Computed values

Crystal; Case; Functional; Result
gaseous Ru(C6H6)(chd); name: (benzene)(1,3-cyclohexadiene)ruthenium; ωB97M-V//ωB97X-D3(BJ); "ruthenium 4d content of the orbital vacated by vertical electron removal 49 %; carbon 2p content of the orbital vacated by vertical electron removal 43 %; RMS radius of the orbital vacated by vertical ionization 1.9 Å"
gaseous Ru(CO)4(NMe3); name: tetracarbonyl(trimethylamine)ruthenium; ωB97M-V//ωB97X-D3(BJ); "ruthenium 4d content of the orbital vacated by vertical electron removal 51 %; carbon 2p content of the orbital vacated by vertical electron removal 20 %; oxygen 2p content of the orbital vacated by vertical electron removal 14 %; carbon 2s content of the orbital vacated by vertical electron removal 10 %; ionized-orbital character not attributable to occupied free-atom shells (vertical ionization) 5 %; RMS radius of the orbital vacated by vertical ionization 1.8 Å"